Computed values

| formula | symmetry | functional | result |
|---|---|---|---|
| scandium platinum aluminum silicide ScPtAlSi | C2/m | DFT-r2SCAN | interband ε2 (0.5 eV) 31; interband ε2 (0.75 eV) 24; interband ε2 (1 eV) 20; interband ε2 (1.25 eV) 24; interband ε2 (1.5 eV) 28; interband ε2 (2 eV) 23 |
| intermetallic Y<sub>2</sub>Rh<sub>2</sub>ZnAl | Ibam | DFT-r2SCAN | interband ε2 (0.5 eV) 79; interband ε2 (0.75 eV) 55; interband ε2 (1 eV) 37; interband ε2 (1.25 eV) 33; interband ε2 (1.5 eV) 25; interband ε2 (2 eV) 15 |
| intermetallic MoRu<sub>5</sub>Ga<sub>4</sub> | P4/mmm | DFT-r2SCAN | interband ε2 (0.5 eV) 57; interband ε2 (0.75 eV) 36; interband ε2 (1 eV) 17; interband ε2 (1.25 eV) 15; interband ε2 (1.5 eV) 16; interband ε2 (2 eV) 20 |
| intermetallic TiTaPdCu | P4mm | DFT-r2SCAN | interband ε2 (0.5 eV) 23; interband ε2 (0.75 eV) 22; interband ε2 (1 eV) 25; interband ε2 (1.25 eV) 26; interband ε2 (1.5 eV) 34; interband ε2 (2 eV) 28 |
| intermetallic CrRh<sub>5</sub>Zn<sub>2</sub> | I4/mmm | DFT-r2SCAN | interband ε2 (3 eV) 17; interband ε2 (5 eV) 5.5 |
| yttrium palladium germanide Y<sub>4</sub>PdGe<sub>8</sub> | Pmm2 | DFT-r2SCAN | interband ε2 (3 eV) 13; interband ε2 (5 eV) 9.6 |
| BaLaPt8B2 | P6/mmm | DFT-r2SCAN | interband ε2 (0.5 eV) 41; interband ε2 (0.75 eV) 30; interband ε2 (1 eV) 35; interband ε2 (1.25 eV) 37; interband ε2 (1.5 eV) 32; interband ε2 (2 eV) 23 |
| W3Ge | Pm-3n | DFT-r2SCAN | interband ε2 (3 eV) 27; interband ε2 (5 eV) 15 |
| intermetallic ThNi<sub>2</sub>Zn | R-3m | DFT-r2SCAN | interband ε2 (3 eV) 11; interband ε2 (5 eV) 8.1 |
| Ba4O3 | R-3m | r2SCAN+rVV10 | interband ε2 (0.5 eV) 25; interband ε2 (0.75 eV) 14; interband ε2 (1 eV) 5.2; interband ε2 (1.25 eV) 2.5; interband ε2 (1.5 eV) 1.4; interband ε2 (2 eV) 1.6 |
| Mn3InC | Pm-3m | DFT-r2SCAN | interband ε2 (3 eV) 13; interband ε2 (5 eV) 8.6 |
| scandium indium nitride Sc<sub>3</sub>InN<sub>2</sub> | P6<sub>3</sub>/mmc | DFT-r2SCAN | interband ε2 (3 eV) 6.0; interband ε2 (5 eV) 8.2 |